First-principles data

[r2SCAN+rVV10] polar o-Hf0.5Zr0.5O2 with 3.12% of the cations replaced by Pb and 1.56% of the O sites left vacant as compensation, stress-free, one quasi-random Zr16Hf15PbO63 cell: average effective coordination number of Pb = 6.0, mean bond distance of Pb to its bonded neighbours = 2.423 Å, average effective coordination number of Hf = 6.7, mean bond distance of Hf to its bonded neighbours = 2.129 Å, average effective coordination number of Zr = 6.7, mean bond distance of Zr to its bonded neighbours = 2.144 Å